KHgS3C3N3 (#11) by DFT (r2SCAN) (remark: has imaginary modes) -> most imaginary phonon frequency -24 1/cm, maximum phonon frequency 2182 1/cm, zone-center wavenumber νLO of the highest longitudinal mode 2182 1/cm
BiLa2F11 (#72) by DFT (r2SCAN) (remark: has imaginary modes) -> most imaginary phonon frequency -75 1/cm, maximum phonon frequency 572 1/cm, zone-center wavenumber νLO of the highest longitudinal mode 567 1/cm